Simulation summary

Crystal  Space group  Case  Theory  Substitution energy [eV]
monoclinic barium bismuth oxide  C2/m  W_{Bi} defect (site 2 of 2), 1 in 6  PET-OMAD-S (machine-learned potential)  -5.3
Se4V5  I4/m  Cd_{V} defect (7-fold site), 1 in 15  DFT-PBEsol  2.7
MgSc3Pt2  Pmc21  Ti substituting for Sc (site 1 of 3), 1 in 12  hybrid DFT (HSE06)  0.8
PtSbTe  P213  Sn_{Pt} defect, 1 in 8  hybrid DFT (HSE06)  2.0